Simulation summary

Q: What does r²SCAN give for the 119Sn Mössbauer spectrum of GaSn2 (C2/m)?
A: The chemical isomer shift of tin relative to SnO2 or CaSnO3 is 2.80 mm/s, the ΔEQ(Sn) is -0.48 mm/s, the zz component of the Sn electric-field-gradient tensor in its principal axis system is 5.55 ×10²¹ V/m² and the (Vxx − Vyy)/Vzz at the Sn site is 0.54.

Task: estimate the r²SCAN result for Ga2AlCrS6 (C2/c).
Answer: calculated lowest direct bandgap 1.61 eV